DFT-r2SCAN gives an O atom (bonded to 1 In, 1 Ga and 1 Zn at 1.81 to 2.13 Å) in amorphous InGaZnO4 (defect-free, quenched sample 4) (remark: such values missed their lab check; a learned potential made the glass) a C_Q(¹⁷O) of 4.00 MHz and an electric field gradient asymmetry parameter of 0.31.